[r2SCAN] ordered Hf0.75Zr0.25O2 [#111], uniaxial ε_[001] = -3%, ε_⊥ = 0: static k value = 50.4
[PET-MAD-S 1.6+D3(BJ) (machine-learned potential)] In6PAs3Sb2 [#25]: heat of formation = -0.29 eV atom⁻¹
[MACE-MPA-0 (machine-learned potential)] MnPbSTe [R3m] (remark: not the ground state; doubtful: it relaxed to a cell whose proportions differ from the given one's by over 8%): c44 = 21.17 GPa, Voigt-Reuss-Hill Poisson ratio ν_VRH = 0.356, longitudinal sound speed in the polycrystalline material = 3.123 km/s, aggregate shear-wave velocity V_S = 1.476 km/s, elastic-constant Debye temperature T_D = 168.3 K
[HSE06@PBE] In2SeS [P-6m2], -0.8% biaxial strain in the (0001) plane: calculated min. direct gap = 1.350 eV
[vdW-DF2] MgO [F-43m]: heat of formation = -3.04 eV atom⁻¹ [experimental value: MgO (phase not stated): formation enthalpy -146.1 kcal/mol, or -3.168 eV/atom (291 K, possibly amorphous, state uncertain)]
[PBEsol] wolframite-type ScTaO4 [P2/c]: volume per atom = 11.6 Å3/atom
[PBE] Fe9Pt2Ni [#123]: heat of formation = -0.04 eV atom⁻¹
[MACE-MPA-0 (machine-learned potential)] ordered W0.5Mo0.5B2 [#186]: volume per atom = 9.3 Å3/atom
[PET-OMat-S (machine-learned potential)] Sr2PbHf3O9 [#123], at 4 GPa: volume per atom = 13.9 Å3/atom
[PBE+U] Sr4VO6 [#167]: net spin moment = 0.00 Bohr magnetons per atom
[PBEsol] Cd2Zn2Se3Te [Pm]: calculated min. direct gap = 0.684 eV
[PBE+U] Ca3CoO4F [#140]: volume per atom = 12.8 Å3/atom